DFT results

Q: What does SCAN give for α′-Ag3In (Pm-3m) (+1.2% uniaxial strain along [110])?
A: The density of electronic states g(E) within roughly 0.2 eV on either side of the Fermi level is 0.283 states/eV per atom and the Fermi-surface average of v_F is 12.81 10⁵ m/s.